Computed values

According to LDA, a 2D form of NbAlAs2Br2 (biaxially strained in plane by -1.6%) (remark: doubtful) has an electron affinity χ of 5.06 eV. At the r2SCAN level, a 2D form of GaTe (fixed GaSe cell) shows an electron affinity χ of 3.47 eV. At the WC level, a sheet of GeBi2S2Te2 (+0.8% uniaxial strain in its plane, at right angles to a shortest lattice vector) (remark: doubtful) shows an electron affinity χ of 4.70 eV. According to PBEsol, a 2D form of NbNaCl6 (biaxially strained in plane by +3%) has an electron affinity χ of 5.35 eV. At the PBE level, a sheet of NbReS4 (+0.8% biaxial strain in its plane) shows an electron affinity χ of 4.59 eV. At the HSE06@PBE level, a 2D form of Bi2Se3 shows an electron affinity χ of 4.82 eV. According to PBE+D3(BJ), a 2D form of ordered In0.5AlGa0.5Se3 (biaxially strained in plane by +2.4%) (remark: doubtful) has an electron affinity χ of 5.33 eV. At the PW91 level, a 2D form of Bi2Te3 (biaxially strained in plane by -1%) shows an electron affinity χ of 4.30 eV. At the PBEsol level, a 2D form of Sn3S4Se2 (in-plane uniaxial ε = +0.75%, ⊥ shortest lattice translation) shows an electron affinity χ of 5.25 eV. At the HSE06@PBE level, a 2D form of WSSe (uniaxial Δa/a_0 = +2%, with a the shortest lattice vector) shows an electron affinity χ of 3.53 eV. According to LDA, a 2D form of GeSb2Te4 (remark: doubtful) has an electron affinity χ of 4.83 eV. At the PBEsol+SOC level, a 2D form of ordered WS1.5Se0.5 (remark: doubtful) shows an electron affinity χ of 3.64 eV. At the PBE level, a 2D form of PbO shows an electron affinity χ of 2.05 eV. According to PBE+rVV10L, a 2D form of Bi2Te2S has an electron affinity χ of 4.61 eV. According to MS2, a 2D form of PtZrS2Se2 (uniaxial Δa/a_0 = +1.5%, with a the shortest lattice vector) (remark: doubtful) has an electron affinity χ of 5.17 eV. According to PBE, a 2D form of ZnSnS2 (remark: doubtful) has an electron affinity χ of 4.33 eV.